Calculated properties

* Ir3Au2In8 (Cmmm): r²SCAN resistivity times mean free path along worst axis 20.0 ×10⁻¹⁶ Ω m²
* Ti2FeCo (No. 225): r²SCAN states at the Fermi level 0.44 per eV per atom